Computed values

DFT (PBEsol) gives the point defect Hf$_\text{Zr}$ in N$_{3}$TiVZr (P3m1) (1 of 4 replaced) (remark: doubtful: the cells may differ in a second way, such as a distortion that only some of them made, so their differences needn't come from the stated change) a substitution energy of -0.16 eV.
DFT (PBEsol) gives the point defect V$_\text{Gd}$ (q = 0) (site 2 of 4) in gadolinium pyrogermanate (Gd$_{2}$Ge$_{2}$O$_{7}$) (P1) (44-site supercell) (remark: doubtful) a net spin moment of the cell of 48 μB and a largest spin moment on one atom of 6.885 μB.
HISS gives Na3TaS4 (I-42m) a mean electron effective mass of 1.01 electron masses.
rev-vdW-DF2 gives the point defect Al$_\text{Zn}$ in ordered Hf$_{0.5}$Zr$_{0.5}$Zn$_{2}$ (F-43m) (1 of 16 replaced) (remark: doubtful: it includes the strain energy of another functional's geometry) a substitution energy of -0.49 eV.
r2SCAN+D3(BJ) predicts that an atomically thin sheet of ReS2Se2W (Cm) (1-layer-thick film) has a density of states within about 0.2 eV of the Fermi level of 0.472 states/eV per atom.
DFT (r2SCAN) gives a neutral Bi-on-Te antisite (site 1 of 3) in Sn4BiTe5 (R-3m) (30-atom cell) a mean outward shift of the defect site's first shell of neighbours of -0.058 Å and a largest shift of a host atom of 0.059 Å.
HSE03 predicts that Ir$_{8}$Mn (I4/mmm) has a density of states within about 0.4 eV of the Fermi level of 0.629 states/eV per atom, a spin polarisation near the Fermi level of 9.72 % and a largest spin moment on one atom of 3.779 μB.
DFT (PBEsol) gives the point defect Cu$_\text{Zn}$ in NY$_{3}$Zn (Pnma) (1 of 8 replaced) (remark: doubtful: the average over energy may be far from the value at the Fermi level itself, and can even change the other way) a density of states within about 0.4 eV of the Fermi level of 0.460 states/eV per atom.
PET-MAD-S 1.6 (machine-learned potential) gives the (001) surface of Ti3MoRh (Cmcm) (6.6 Å film) a surface energy of 2.55 J/m².
DFT (r2SCAN) predicts that the (1 1 0) face of Al$_{5}$Co$_{4}$Pt (P4/mmm) (d$_{slab}$ = 4.0 Å) (remark: doubtful) has a net magnetic moment of 0.58 μB per atom.
rVV10 gives BCaCo$_{2}$P (I4mm) a calculated band gap of 0.00 eV.
DFT (r2SCAN) predicts that the point defect Ga$_\text{Zn}$ (next to 3 In and 6 La) in InLaZn (P31m) (1 of 9 replaced) has a density of states within about 0.4 eV of the Fermi level of 0.617 states/eV per atom.
N12 gives the (001) surface of SrNiGe2 (Cmcm) (8.3 Å film) (remark: doubtful: it includes the strain energy of another functional's geometry) a surface energy of 0.98 J/m².
SOGGA predicts that Ir substituting for Pt (12-fold site) in Pt5InGe (P4/mmm) (1 in 20) has a density of states within about 0.4 eV of the Fermi level of 0.559 states/eV per atom.
hybrid DFT (HSE06) gives the (110) surface of Sc2MoMn (P4mm) (6.4 Å film) a work function of 3.57 eV.
HLE17 predicts that the (0 0 1) face of Ag$_{4}$Au$_{3}$Mg$_{2}$ (C2/m) (d$_{slab}$ = 8.1 Å) has a calculated band gap of 0.00 eV.